DFT results

With LDA, we obtain for Cs3FeBr5 (I4/mcm, #140) a maximum atom-resolved spin moment of 3.396 μ_B.
With HSE12s, we obtain for K3CrH6 (Fm-3m, #225) a maximum atom-resolved spin moment of 2.454 μ_B.
Calculations on scheelite-type USiO4 with MVS yield a maximum atom-resolved spin moment of 2.001 μ_B.
With HSE06, we obtain for a (11-20)-oriented surface of Co3NiCu2 (P-6m2, #187) (slab thickness = 4.9 Å) a maximum atom-resolved spin moment of 2.068 μ_B.